First-principles data

Ca3PbS4 (calcium lead sulfide) (Pm-3m) / PET-OMAD-S (machine-learned potential) / V/N 23.4 Å³ per atom